First-principles data

Formula; Symmetry; Case; Functional; Remark; Result
Mo₂SrO₆; C2/m; -; r2SCAN; -; volume 14.0 Å³/atom
CaHgO2; R-3m; no spin; r2SCAN; -; formation energy -1.92 eV/atom
AuF4; Fdd2; -; r²SCAN+rVV10; -; "shear modulus 12 GPa; Young's modulus 33 GPa"
ZrTiVO6; P2/c; -; r²SCAN+U; the magnetic order is undecided; "largest atomic moment 0.80 μB; magnetisation 0.12 T; lead of parallel spins over the best other order 0.0 meV per magnetic atom"
WFrCl₇; P-1; -; r2SCAN; -; magnetic moment 0.00 μB/atom
InMnPd₂; Fm-3m; -; r2SCAN; -; "shear modulus 33 GPa; Young's modulus 92 GPa"
Bi₂CaTeSe₃; Pnma; -; r2SCAN; -; magnetic moment 0.00 μB/atom
Ni₅Sc(0001); P6/mmm; -; r2SCAN; -; surface energy 2.23 J/m2
CoHf₂SrP₄; Cmmm; -; r2SCAN; -; formation energy -1.06 eV/atom
CaFe8As24; Pm-3; (110) surface; r2SCAN; -; surface energy 0.93 J/m2
ZrCuSbO₅; R3m; -; r²SCAN+rVV10; -; formation energy -1.88 eV/atom
MoCrYN₄; Cmcm; -; r2SCAN; -; formation energy -0.80 eV/atom
Sr5P2O2; Pnma; -; r2SCAN; -; formation energy -2.01 eV/atom
AlFeNaH₆; F-43m; -; r2SCAN; -; formation energy 0.01 eV/atom
Sn5C; Pc; -; r2SCAN; -; magnetic moment 0.00 μB/atom
Li3O; P63/mcm; -; r2SCAN; -; formation energy -1.27 eV/atom
TiRbTe₂; C2/c; -; r2SCAN; the magnetic order is undecided; magnetic moment 0.25 μB/atom
Ga₂Fe₃Mn₆Ti₆Si; P-3m1; double counting: fixed, bands: pbesol, kelvin: 600; PBEsol+DMFT at 600 K with a fixed double counting, paramagnetic; -; "paramagnet's gap by DMFT 0.0 eV; mass enhancement by DMFT 2.38; electronic heat capacity coefficient γ by DMFT, per formula unit 174.0 mJ/(mol K²); paramagnet's largest lasting local moment along one axis by DMFT 1.14 μB; largest instantaneous local moment along one axis by DMFT 2.25 μB"
Be₄NaN₃; Cmcm; -; r2SCAN; -; formation energy -1.07 eV/atom
ScHf2O6; P-62m; -; r2SCAN; -; "lowest optical vibration at Γ 88 cm⁻¹; highest vibration at Γ, without the longitudinal shift 696 cm⁻¹"
Y2Ni2O5; C2/m; -; r²SCAN+U; -; "largest atomic moment 1.68 μB; magnetisation 0.00 T; lead of parallel spins over the best other order -42 meV per magnetic atom"
Cu₅LaSi; C2/m; spin-unpolarized; r2SCAN; -; "density 7.34 g/cm³; cohesive energy 4.23 eV/atom; states at Fermi level 0.447 per eV per atom"
Cs₂IF(11-26); R-3m; -; r2SCAN; -; surface energy 0.12 J/m2
Fe₂TlCsO₄; P1; -; r²SCAN+rVV10; -; formation energy -1.55 eV/atom